Computed values

Q: What does r2SCAN+rVV10 give for a neutral magnesium monovacancy in Mg₂MnN₂ (space group Ibam) (Mg-rich)?
A: The E_form is 1.8 eV.

Q: What does r2SCAN give for a neutral oxygen monovacancy in SrAcMgAsO₆ (space group P4₂/mmc) (O-rich)?
A: The E_form is 4.7 eV.